Computed values

Compound & Space group & System & Functional & Remark & Result \\
\hline
diamond cubic Si & Fd-3m & C on Si's site next to interstitial Ni, charge 0, Cs symmetry, local vibrational mode: the 3rd highest of 3 found about its light atoms & r²SCAN & further local modes may be missing & harmonic isotope shift ν(¹³C) − ν(¹²C) for substitution of the defect C atom -18.3 cm⁻¹ \\
m-hafnium dioxide & - & silicon–zirconium complex (Si_Hf–Zr_Hf), charge 0, C1 symmetry, local vibrational mode: the 2nd highest of 2, mainly a stretch of O-Si & r²SCAN & its lab check passed, but had no case like this; the structure may be metastable in r2SCAN; may lie within the host's longitudinal optical band & ²⁸Si→³⁰Si isotope shift of the harmonic frequency for the defect's Si atom -6.9 cm⁻¹; Δω_harm (¹⁶O → ¹⁸O at an O site 1.66 Å from the defect Si) -26.3 cm⁻¹ \\
wurtzite gallium mononitride & P6₃mc & vacancy–hydrogen complex (V_Ga–Hᵢ), charge -2, Cs symmetry, local vibrational mode: the 4th highest of 4, mostly of atoms other than the defect's H, in a phonon gap & r²SCAN & its lab check passed, but had no case like this & change in harmonic wavenumber upon deuteration at the defect's H site -11.3 cm⁻¹; ν(H)/ν(D) (harmonic, H → D at the defect) 1.024; ν_harm(¹⁵N) − ν_harm(¹⁴N) for substitution of one N at a distance of 1.03 Å from the defect H -11.2 cm⁻¹ \\
3C-SiC & F-43m & interstitial H, 3C polytype, charge +1, Cs symmetry, local vibrational mode: the 2nd highest of 2, a bend or wag of H across its bond to C & r²SCAN & - & Δω_harm (²⁸Si→³⁰Si, one Si at 1.78 Å from defect H) -3.3 cm⁻¹ \\
dicopper oxide & Pn3̄m & hydrogen–hydrogen complex (Hᵢ–Hᵢ), charge 0, C1 symmetry, local vibrational mode: the highest of 6 found about its light atoms, mainly a stretch of O-H & r²SCAN & the structure may be metastable in r2SCAN; the defect has a further local mode, which wasn't calculated & harmonic isotopic wavenumber shift for H → D substitution at both H sites of the defect -917.1 cm⁻¹; harmonic H/D frequency ratio with both H atoms of the defect replaced by D 1.374; Δω_harm (¹⁶O → ¹⁸O at an O site 0.98 Å from the defect H) -11.1 cm⁻¹ \\
α-aluminium oxide & - & carbon–lanthanum complex (C_O–La_Al), charge 0, C1 symmetry, local vibrational mode: the highest of 2 & r²SCAN & its lab check passed, but had no case like this & harmonic isotope shift ν(¹³C) − ν(¹²C) for substitution of the defect C atom -28.4 cm⁻¹ \\
zinc-blende gallium monoarsenide & F4̄3m & oxygen interstitial defect (Oᵢ), charge 0, C1 symmetry, local vibrational mode: the 2nd highest of 2 & r²SCAN & - & Δω_harm (¹⁶O → ¹⁸O at the defect O) -13.5 cm⁻¹ \\
InGaZnO4 & P2/m & Si on Ga's site next to a vacancy of Zn, Ga and Zn ordered in rows, charge -1, C1 symmetry, local vibrational mode: the 3rd highest of 4, mainly a stretch of O-Si & r²SCAN & its lab check passed, but had no case like this & ²⁸Si→³⁰Si isotope shift of the harmonic frequency for the defect's Si atom -3.4 cm⁻¹; Δω_harm (¹⁶O → ¹⁸O at an O site 1.68 Å from the defect Si) -14.6 cm⁻¹ \\